Simulation summary

r2SCAN gives orthorhombic MoPtTi<sub>3</sub> (space group Cmcm, No. 63) an intraband plasma frequency of 3.26 eV, a r.m.s. Fermi speed of 3.24 ×10⁵ m/s, a product of resistivity and mean free path of 15.9 ×10⁻¹⁶ Ω m², a minimum plasma frequency of 1.74 eV, a maximum plasma frequency of 3.83 eV and a ρλ product along the best axis of 11.6 ×10⁻¹⁶ Ω m².